First-principles data

[r2SCAN meta-GGA] SrMgSn2 (space group Pnma): imaginary part of the interband dielectric function at 0.5 eV = 20, imaginary part of the interband dielectric function at 0.75 eV = 12, imaginary part of the interband dielectric function at 1 eV = 15, imaginary part of the interband dielectric function at 1.25 eV = 26, imaginary part of the interband dielectric function at 1.5 eV = 19, imaginary part of the interband dielectric function at 2 eV = 21